Simulation summary

NH3-induced splitting of Si(OSiH3)3-OH (SiO2 model cluster) at its Si–O bond under aqueous conditions, 3 additional explicit water molecules, 1 M etchant, associative mechanism by LC-ωPBE-D3(BJ)/SMD//B3LYP-D4 (remark: this method missed its lab check) → Gibbs free energy of association of the separated reactants into the reactant complex at 25 °C 21.8 kJ/mol, ΔG(separated reactants → TS2) at 25 °C with 2 H transfers in TS2 130.8 kJ/mol, ΔG(IM2) relative to isolated reactants (adduct, T = 25 °C) 131.3 kJ/mol, free energy of the third activated complex (H transfer) relative to the sum of the individual reactant free energies at 25 °C 132.4 kJ/mol
ZrB2 (space group P6/mmm), Zn on Zr's site, rich limits set by the pure elements or spontaneous vacancies, ignoring other compounds by optB86b-vdW on r2SCAN geometries (remark: not checked against measurements; may not be converged with the cell's size) → Zn impurity formation energy in the Zr-rich limit, referenced to bulk Zn 4.64 eV, Zn impurity formation energy in the B-rich limit, referenced to bulk Zn 1.48 eV
ordered ZnSe0.25S0.75 (space group P-43m), Ru on the Zn site, ordered structure, atoms exchanged with the bulk elements by rev-vdW-DF2 with HSE06 band edges (remark: not checked against measurements) → formation energy with the Fermi level at midgap 3.62 eV, ground-state defect charge for EF − EV = Eg/2 0.00 e
monoclinic (P21/c) Hf0.25Zr0.75O2 with Al on 6.25% of the cation sites and compensating vacancies on 1.56% of the O sites, stress-free, one quasi-random Zr23Hf7Al2O63 cell by r2SCAN+rVV10 (remark: not checked against measurements) → BH 190 GPa, polycrystalline shear modulus in the Hill approximation 87 GPa
4H-SiC, B on the Si site complexed with O at an interstitial site, 4H polytype, charge 0, C1 but nearly Cs symmetry, local vibrational mode: the 3rd highest of 3 by HSE06 at r2SCAN's lattice (remark: may lie within the host's longitudinal optical band) → harmonic vibrational wavenumber 1027 1/cm
wurtzite GaN (space group P6_3mc), Mn on the Ga site complexed with a N vacancy, charge +1, spin 2, about Cs symmetry, nucleus: Ga with 4 N at 1.94 to 1.98 Å, 3.19 Å from the atom with the most spin, mean of 2 alike by DFT-HSE06 (remark: the isotropic part lacks core polarization) → smallest-magnitude principal value of the ⁶⁹Ga hyperfine tensor 15.5 MHz, middle principal value of A(⁶⁹Ga) by magnitude 15.9 MHz, ⁶⁹Ga principal hyperfine coupling constant (largest in magnitude) 19.3 MHz
N on O's site near the interface of amorphous SiO2 on amorphous InGaZnO4, 3.0 Å into the amorphous InGaZnO4 from interface 1 by HISS (remark: one site in one model; a metastable level in HSE06; the glass itself may hold the carrier; includes a wider rearrangement of the stack; its depth differs with its charge; the same calculation in HSE06 missed its lab check) → E(+1/0) − EV, with EV of amorphous InGaZnO4 3.03 eV
the gas-phase ligand exchange SiHCl2CH2CH3 + Zn(C2H5)2 → SiHCl(CH2CH3)2 + Zn(C2H5)Cl by ωB97X-D3(BJ) → entropy of activation at 298 K and 1 bar (singlet pathway, from separated reactants) -193.9 J/(mol K), ZPE(TS) − ΣZPE(isolated reactants) for the singlet path 2.6 kJ/mol
MoSi2 (space group I4/mmm), Cl bound to the Mo vacancy, relative to the defect-free crystal, Cl adjacent to 5 Si, HCl as Cl source and H2 as by-product, pure Mo as reservoir for the removed Mo by PBEsol on rescaled r2SCAN geometries (remark: not checked against measurements; vacancy energies converge slowly with the cell's size in this crystal) → solution energy E_sol excluding zero-point energy 6.81 eV, energy of solution corrected for zero-point vibrations using r2SCAN frequencies 6.82 eV
amorphous SiO2 with 4.1 OH/nm², band of the skeletal bend at C bonded to three C and Ru (mixed with the antisymmetric Ru-C stretch of CH bonded to two C and Ru; one mode per cell) at the reacting site before the step O-H* + O-Ru(EtCp)* → (O)2Ru* + EtCpH (earlier: Ru(EtCp)(dmpd) binds at O-H and loses dmpd as Hdmpd; dmpd = 2,4-dimethylpentadienyl), 1.5 nm² surface cell by rev-vdW-DF2 (remark: such values missed their lab check in r2SCAN+rVV10; one small patch, and a learned potential made the glass) → ω_harm 579 1/cm
Zr diffusion along the coincidence-site-lattice interface between Cu(111) and Al-terminated α-Al2O3(0001), 13:4 lattice match, 13.9° rotation, strains of -4.2% and -4.2% in Al2O3 by RPBE (remark: the same calculation in r2SCAN missed its lab check; an idealized interface; metastable, as the host can rebuild around the defect; the cell's two interfaces act on each other across the thin layer) → Q = E_f + Em along [-101] (E_f = 0 if no defect must form) 2.24 eV, Q = E_f + Em along [1-21] (E_f = 0 if no defect must form) 2.24 eV, minimum activation energy over directions, referenced to bulk diffusion 0.86 eV, difference between grain-boundary and bulk activation energies plus segregation energy (lowest-barrier direction) -1.60 eV
reaction Ti(C6H6)2* → Ti(cyclo[CCHCHCHCHCH])(C6H6)* + H* on Si-terminated C54-TiSi2(111) precovered with 3.9 N(CH3)2 per nm², supercell area of 1.82 nm² by harmonic transition-state theory on RPBE//rev-vdW-DF2 (remark: the surface itself rearranges; the layer rearranges into a higher form than its reference, and a lower one may exist; the search may have missed a lower arrangement of the layer; may be too fast, as any rise to the separated fragments isn't counted) → log10 of the reactive sticking coefficient at 300 °C, neglecting site blocking by the layer -39.6